{"formula": "AlH2(CH3O) adsorbed on the ZrAl3(110) surface, D0₂₃ structure, Al-terminated", "xc": "rev-vdW-DF2", "shortest bond from adsorbate Al to surface Al [Å]": 2.71, "minimum adsorbate–surface Al–Zr distance [Å]": 2.90, "minimum adsorbate–surface O–Al distance [Å]": 1.89, "minimum adsorbate–surface H–Al distance [Å]": 1.74, "length of the C–H bond in the adsorbed state [Å]": 1.10, "length of the Al–O bond in the adsorbed state [Å]": 1.87}
{"formula": "LaCl3(10-10)", "case": "ligand transfer Cl* + Sn(acac)2 → acac* + SnCl(acac), which hands acac to a top La atom (originally bonded to 8 Cl), 1.96 nm² cell", "xc": "r2SCAN+rVV10", "remark": "this method missed its lab check on barriers", "Ea (relative to an intermediate) [eV]": 0.29, "transition state energy with respect to the separated reactants [eV]": -1.08, "barrier for the reverse step, starting from the adsorbed products [eV]": 0.47}
{"formula": "gaseous AlCl(NEtMe)", "case": "name: chloro(ethylmethylamido)aluminium", "xc": "G0W0@ωB97X-D3(BJ)//ωB97X-D3(BJ)", "remark": "not checked against measurements", "BE of occupied level 7 (levels counted from the highest, degeneracies grouped) [eV]": 12.8, "BE of occupied level 8 (levels counted from the highest, degeneracies grouped) [eV]": 13.0, "BE of occupied level 9 (levels counted from the highest, degeneracies grouped) [eV]": 13.6, "BE of occupied level 10 (levels counted from the highest, degeneracies grouped) [eV]": 13.7, "BE of occupied level 11 (levels counted from the highest, degeneracies grouped) [eV]": 13.8, "BE of occupied level 12 (levels counted from the highest, degeneracies grouped) [eV]": 13.9}
{"formula": "the reaction HCOOH* → HCO* + OH* on Rh(111) precovered with 1.3 acac per nm²", "case": "1.57 nm² cell, acac: acetylacetonate", "xc": "harmonic transition-state theory on r2SCAN+rVV10//rev-vdW-DF2", "remark": "the same calculation in rev-vdW-DF2 missed its lab check on clean surfaces' barriers; the barrier may be too high, as the path starts above the reactants' lowest state; any barrier to entering the layer is left out; the slab's lower magnetic state isn't used", "log10 of the reactive uptake coefficient at 300 °C, excluding site blocking by the layer": -0.3}